First-principles data

We ran MS2 on ordered Sn0.75Si0.25 (No. 115) (remark: doubtful: it includes the strain energy of another functional's geometry) and found that its mixing energy relative to Si and Sn in the Fd-3m structure is 133.6 meV atom⁻¹.
We ran r2SCAN on zinc blende Sn0.5Si0.5 (remark: doubtful: it includes the strain energy of another functional's geometry) and found that its mixing energy relative to Si and Sn in the Fd-3m structure is 162.0 meV atom⁻¹.
We ran r2SCAN+rVV10 on ordered Sn0.875Si0.125 (No. 215) (remark: doubtful: it includes the strain energy of another functional's geometry) and found that its mixing energy relative to Si and Sn in the Fd-3m structure is 60.51 meV atom⁻¹.